Calculated properties

formula & system & theory & remark & Zr 3d5/2 binding energy shift relative to the substrate peak [eV] & initial-state term of ΔE_B(Zr 3d5/2) relative to the substrate line [eV] & relaxation contribution to the Zr 3d5/2 chemical shift with respect to the substrate peak [eV] \\
\hline
hydroxylated (-111) face of monoclinic-phase ZrO2 bearing 4.5 bridging OH groups per square nanometer & Zr atom (in C6H18N3Zr; bonded to 3 N, and to 2 O of the surface) of the adsorbed product of the step O-H* + Zr(NMe2)4 → O-Zr(NMe2)3* + HNMe2, adsorption density 0.75 nm⁻² & r2SCAN ΔSCF on r2SCAN+rVV10 geometries & its lab check passed, but had no case like this; the product may have lower forms; less sure for a transition metal in a compound & -0.85 & -0.84 & -0.01 \\